Calculated properties

| formula | symmetry | method | absorption of a small sphere in water (400 to 700 nm) [μm²/μm³] | absorption of a small sphere in water (700 to 1350 nm) [μm²/μm³] |
|---|---|---|---|---|
| Sr3Cu2P4 | C2/m | DFT (r2SCAN) | 14 | 6.5 |